Computed values

Crystal	Space group	Theory	Atomic volume [Å³/atom]
ordered Sn0.125Si0.875C	P3m1	MACE-MPA-0 (machine-learned potential)	11.2
AsClGa2	Pmn21	DFT-PBEsol	26.0